Simulation summary

Calculations on a vanadium dopant on a W site (site 2 of 2) in W₃Cr₂N₅ (P-6m2, #187) (1-in-12 replacement) with LDA yield an average DOS within approximately ±0.4 eV of the Fermi level of 0.669 states/eV per atom.

With HSE06+D3(BJ), we obtain for a Sb dopant on a Hf site (Sb_{Hf}) in Hf₂TiSe₄Te₂ (C2/m, #12) (1-in-6 replacement) (remark: doubtful: it includes the strain energy of another functional's geometry) a ΔE_sub of 3.87 eV.

With r²SCAN, we obtain for a (0001) film of Sc3Zr (about 8 Å thick) an average DOS within approximately ±0.2 eV of the Fermi level of 1.651 states/eV per atom.

With r²SCAN+rVV10, we obtain for a Co dopant on a Ga site (Co_{Ga}) (6-fold site) in a sheet of Ga₂S₃ (1-in-16 replacement) a ΔE_sub of 0.79 eV.

Calculations on Bi substituting for S (next to 3 Mo) in WMoS4 (P-6m2) (1 in 16) with r²SCAN+D3(BJ) yield a lattice constant a of 3.178 Å, a lattice parameter c of 12.79 Å, a doped-site bond distance d_avg, averaged over the 3 nearest neighbours of 2.863 Å and an atomic volume change ΔΩ/Ω0 of 3.951 %.

With r²SCAN, we obtain for the (11-20) surface of BaRhBiO₆ (P312, #149) (5.4 Å thick) a maximum local spin moment of 0.000 Bohr magnetons.

Calculations on a neutral vacant In site (Va_{In}) in In₃Ga₄As₇ (R3, #146) (28-site supercell) with r²SCAN yield a computed largest spacing between adjacent energy levels near the Fermi level of 0.593 eV and a computed HOMO-LUMO gap of 0.000 eV.

With HSE06, we obtain for the (110) surface of Sr₆GeN₂ (C2/m, #12) (9.5 Å thick) a computed energy band gap of 0.00 eV.